Computed values

When an As dangling bond (backed by one Al, one Ga and one In) with added SH near the interface of Al2O3 on As-terminated In0.5Ga0.5As(001) (at a depth of 1.1 Å in In₀.₅Ga₀.₅As, measured from interface 1 between its upper As-terminated (001) face and Al₂O₃) is calculated with r²SCAN (remark: one site in one model; the passivant doesn't stay bonded at the defect; the defect moves or rebonds away from this site; this method missed its lab check), the sulfur-hydrogen bond length, charge state 0 is 1.344 Å, the harmonic S-H stretch wavenumber, charge state 0 is 2602 cm-1, the anharmonic ν(S-H), q = 0 is 2468 cm-1, the harmonic S–²H stretching frequency, charge state 0 is 1868 cm-1 and the anharmonic S-D LVM wavenumber, q = 0 is 1800 cm-1.